First-principles data

[HSE06 hybrid DFT] LiCdSeH in R-3m, on the lattice of LiZnSeH: theoretical smallest direct gap = 3.324 eV, directionally averaged hole effective mass (harmonic mean) = 0.577 m0
[DFT-LDA] C₁₆H₁₁BrO in P2₁/c, at p = 0.5 GPa: theoretical smallest direct gap = 1.935 eV
[r2SCAN meta-GGA] InAl3Sb2As2 in R3m, -1.5% biaxial strain in the (0001) plane (remark: doubtful: the gap is so narrow that the bands may be crossed or inverted): theoretical smallest direct gap = 0.118 eV
[MVS] CoSCl in C2/m, same cell size and shape as VSCl: theoretical smallest direct gap = 0.983 eV
[DFT-LDA] C₆H₅FN₂ in P1̄, at p = 1.5 GPa: theoretical smallest direct gap = 3.442 eV
[GGA-PBEsol] LuOF (lutetium oxyfluoride) in R3̄m, same cell size and shape as TbOF: theoretical smallest direct gap = 4.707 eV
[HSE06 hybrid DFT] Sn₃Ge₃Se₅Te in P4mm, under biaxial strain of -1.6% in the (001) plane: theoretical smallest direct gap = 0.441 eV, strain energy E_s = 5.978 meV per atom, average in-plane stress (tensile positive) = -2.543 GPa
[GGA-PBEsol] Ba₂SiO₄ (barium orthosilicate) in P2₁/m, biaxially strained by -3.6% in the (100) plane, cell otherwise fixed: theoretical smallest direct gap = 4.885 eV
[HSE06 hybrid DFT] BaSrCa₄P₂As₂ in I4mm: theoretical smallest direct gap = 2.509 eV
[HSE06+D3(BJ)] C₆H₂B₂F₂Se₄ in P1̄: theoretical smallest direct gap = 3.951 eV
[r²SCAN+rVV10] C₂H₅NO₂ in P1, at p = 4 GPa: theoretical smallest direct gap = 5.577 eV
[HSE06 hybrid DFT] PbC₂O₄ (lead oxalate) in C2/c, biaxially strained by +1.6% in the (010) plane, cell otherwise fixed: theoretical smallest direct gap = 4.380 eV